Computed values

r2SCAN meta-GGA run on Mg7Ag2Au2 [Imm2, #44] finished: Ag 4d PDOS per atom integrated over occupied states = 9.9, centre of gravity of the occupied Ag 4d states with respect to the Fermi energy = -5.42 eV, Au 5d PDOS per atom integrated over occupied states = 9.8, centre of gravity of the occupied Au 5d states with respect to the Fermi energy = -5.22 eV
r2SCAN meta-GGA run on Ca3Cu2Ge3 [Cmcm, #63] finished: Cu 3d PDOS per atom integrated over occupied states = 9.7, centre of gravity of the occupied Cu 3d states with respect to the Fermi energy = -3.05 eV, Ge 4s PDOS per atom integrated over occupied states = 1.6, centre of gravity of the occupied Ge 4s states with respect to the Fermi energy = -8.24 eV, Ge 4p PDOS per atom integrated over occupied states = 3.7, centre of gravity of the occupied Ge 4p states with respect to the Fermi energy = -2.13 eV
r2SCAN+rVV10 run on Cs3Hg2PaSe6 [C2/m, #12] finished: Cs 5p PDOS per atom integrated over occupied states = 6.0, occupied Cs 5p band center relative to the valence band maximum = -8.29 eV, Hg 5d PDOS per atom integrated over occupied states = 9.9, occupied Hg 5d band center relative to the valence band maximum = -6.21 eV, Pa 6d PDOS per atom integrated over occupied states = 2.8, Pa 5f PDOS per atom integrated over occupied states = 1.7
r2SCAN meta-GGA run on La6RuAu2O [P21/c, #14] finished: Au 5d PDOS per atom integrated over occupied states = 9.5, centre of gravity of the occupied Au 5d states with respect to the Fermi energy = -4.99 eV, O 2p PDOS per atom integrated over occupied states = 4.8, centre of gravity of the occupied O 2p states with respect to the Fermi energy = -4.83 eV